DFT results

Si0.5Ge0.5(100)-(2×1), with one H on each dimer atom, then modified (added HCl: 4.9 per nm²), recoil ejection of GeH2 from the surface, kick along the outward normal to the group GeH2 as a whole, which has 1 Ge-Si and 1 Ge-Ge bonds to the surface and whose Ge lies 3.36 Å below the highest atom, 1.22 nm² cell at 0 K, one trajectory after a recoil of 5.831 eV / r2SCAN molecular dynamics / force on the GeH2 group directed back towards the surface at 13.99 fs: 2.82 eV/Å / force on the GeH2 group directed back towards the surface at 29.39 fs: 3.39 eV/Å / force on the GeH2 group directed back towards the surface at 49.19 fs: 2.96 eV/Å / force on the GeH2 group directed back towards the surface at 77.79 fs: 1.22 eV/Å / force on the GeH2 group directed back towards the surface at 123.2 fs: 0.26 eV/Å / force on the GeH2 group directed back towards the surface at 180.55 fs: 0.05 eV/Å